Computed values

We ran r2SCAN+U on CuO$_{6}$Pt$_{3}$ (space group Cmmm) and found that its color coordinate L* is 64, its CIELAB red-green coordinate a* is 8, its CIE b* is -2 and its C*$_{ab}$ is 8.

We ran r2SCAN+rVV10 on BiTh (space group Pm-3m) and found that its average atomic basin volume of thorium from Bader analysis is 26.7 Å³ and its average atomic basin volume of bismuth from Bader analysis is 34.1 Å³.

When BaCu$_{3}$F$_{12}$Na$_{4}$ (space group Im-3) is calculated with HSE06, the theoretical electronic band gap is 5.49 eV.

When La$_{2}$S$_{2}$ScTe$_{2}$ (space group I4/mmm) is calculated with r2SCAN+rVV10, the per-atom electron population of the occupied La(5d) states is 1.8, the per-atom electron population of the occupied La(4f) states is 0.2, the centroid of the occupied La 4f PDOS (E$_{F}$ = 0) is -2.59 eV, the per-atom electron population of the occupied Sc(3d) states is 1.9, the per-atom electron population of the occupied Te(5s) states is 1.7 and the centroid of the occupied Te 5s PDOS (E$_{F}$ = 0) is -11.96 eV.